[SevenNet-0 (machine-learned potential)] ordered In0.5GaAl0.5Se3 (Cm) (remark: doubtful: it relaxed to a cell whose proportions differ from the given one's by over 8%): lowest optical phonon at the zone centre (negative if imaginary) = 31.87 cm⁻¹
[PET-OMat-S (machine-learned potential)] Hf2Ti2MoN5 (I4mm): lowest optical phonon at the zone centre (negative if imaginary) = -60.93 cm⁻¹